DFT results

Crystal  Symmetry  System  Theory  Remark  Result
WSeO6  #148  -  DFT-PBEsol  -  conduction-band effective mass 1.00 m0
CdBa2Sb2  #72  -  DFT-PBEsol  -  VRH shear modulus G 15.67 GPa; aggregate Young's modulus Y (VRH) 40.91 GPa; Poisson's ratio (Voigt–Reuss–Hill average) 0.305
Cu3Ba2O5(010) slab  #71  3.9 Å slab  BEEF-vdW  -  theoretical energy band gap 0.00 eV
Al6Ga9P3As10Te2  #1  near configuration  DFT-PBEsol  doubtful: a label or description may not fit the structure that was computed  pair interaction energy (negative = attractive) 0.125 eV
InZr4Ge  #124  V_Ge[0] center, 24-site supercell  DFT (LDA)  -  near-Fermi-level density of states (DOS, window half-width ≈ 0.4 eV) 0.999 states/eV per atom
Sn8La2Mg  #65  Ge_Sn center (site 2 of 3), 1-in-24 replacement  DFT-HSE06  -  near-Fermi-level density of states (DOS, window half-width ≈ 0.4 eV) 0.438 states/eV per atom
PtPd5Ge3  #38  -  DFT-r2SCAN  -  polycrystalline shear wave velocity 2.044 km/s; Debye characteristic temperature from elastic data 277.4 K
InAu2Mg4  #166  Mg_i[0] center, 28-site supercell  MS1  -  near-Fermi-level density of states (DOS, window half-width ≈ 0.4 eV) 0.301 states/eV per atom
GeS2  I-42d  Rh substituting for Ge, 1 in 10  PET-OMat-S (machine-learned potential)  -  substitutional energy 1.82 eV
RuMo4Nb5(110) slab  #123  9.0 Å slab  r2SCAN+SOC  doubtful: it includes the strain energy of another functional's geometry  E_surf 2.69 J m⁻²
chalcopyrite copper aluminum disulfide  #122  Zr_Al center, 1-in-10 replacement  DFT-r2SCAN  -  total magnetization of the cell 1 Bohr magnetons; largest local magnetic moment (spin contribution) 0.548 Bohr magnetons
GaZnCo2Ir2Ti2  #115  Sc_Ti center (site 2 of 2), 1-in-8 replacement  DFT-PBEsol  -  lattice constant a 4.213 angstrom; length of lattice vector c 5.928 angstrom; average distance from the dopant site to its 8 nearest neighbors 2.626 angstrom; relative change in volume per atom 0.654 %